{"compound": "B2 Co5", "space_group": "No. 15", "method": "HSE06", "remark": "doubtful", "cell volume per atom [Å³/atom]": 9.9}